First-principles data

ordered Hf0.5Zr0.5O2 (P-1, no. 2), P in an interstitial position (P_i), alloy with ordered site occupancies by r²SCAN with HSE06 band edges (remark: a lower state may be missing; such peaks were too low in GaN) -> emission maximum assuming radiative hole capture by a center of charge -3 2.88 eV
β-Si3N4, Mg in an interstitial position (Mg_i) by r²SCAN with HSE06 band edges (remark: a lower state may be missing; such peaks were too low in GaN) -> emission maximum assuming radiative hole capture by a center of charge +1 3.51 eV
4H-SiC (P63mc), Cr on C's site, on the 2a site with 4 Si neighbours at a mean 1.89 Å by r²SCAN with HSE06 band edges (remark: such peaks were too low in GaN; this method missed its lab check on levels) -> emission maximum assuming radiative hole capture by a center of charge 0 1.62 eV
hawleyite (CdS), W incorporated on the Cd sublattice (WCd) by r²SCAN with HSE06 band edges (remark: an unsure finite-size correction; a charge may not be stable; such peaks were too low in GaN) -> luminescence band maximum for radiative capture of an electron by the defect with charge +3 1.37 eV
α-AlF3, Sb incorporated on the Al sublattice (SbAl) by r²SCAN with HSE06 band edges (remark: such peaks were too low in GaN) -> luminescence band maximum for radiative capture of an electron by the defect with charge +1 4.44 eV
wurtzite AlN (P63mc, no. 186), B in an interstitial position (B_i) by r²SCAN with HSE06 band edges (remark: a lower state may be missing; such peaks were too low in GaN) -> luminescence band maximum for radiative capture of an electron by the defect with charge +2 1.63 eV
ZrO2 (Pca21), interstitial K by r²SCAN with HSE06 band edges + a polaron self-interaction correction (remark: a lower state may be missing; the carriers may be the host's own; such peaks were too low in GaN) -> emission maximum assuming radiative hole capture by a center of charge 0 3.22 eV
rhombohedral MoS2, F incorporated on the S sublattice (FS), substitutional site 3a, coordination number 3 with Mo ligands, mean bond length at the site 2.40 Å by r²SCAN+rVV10 with HSE06 band edges (remark: such peaks were too low in GaN; this method missed its lab check on levels) -> luminescence band maximum for radiative capture of an electron by the defect with charge +1 0.50 eV